## ZnV2Se4 in C2/m
PET-OMat-S (machine-learned potential) results
remark: without LO-TO splitting
highest optical phonon frequency at Γ: 324 cm^-1

## Sr3Ga2O6 in R-3c
DFT (PBEsol) results
remark: without LO-TO splitting
highest optical phonon frequency at Γ: 708 cm^-1